DFT results

PrCs$_2$Te$_2$I (space group P-3m1, no. 164) / the free ion's multiplets / free f ion's effective moment at 300 K: 3.6 μB
CeOsSi (space group P4/nmm) / the free ion's multiplets / free f ion's effective moment at 300 K: 2.6 μB
Ru$_4$Sm$_3$Ge$_{13}$ (space group Pm-3n, no. 223) / the free ion's multiplets / free f ion's effective moment at 300 K: 1.6 μB
Sm6Ge2RuS14 (space group P3) / the free ion's multiplets / free f ion's effective moment at 300 K: 1.6 μB
GdSiS$_3$ (space group P2$_1$/c, no. 14) / the free ion's multiplets / free f ion's effective moment at 300 K: 7.9 μB
Gd$_3$CeO$_6$ (space group Ia-3, no. 206) / the free ion's multiplets / free f ion's effective moment at 300 K: 2.6 μB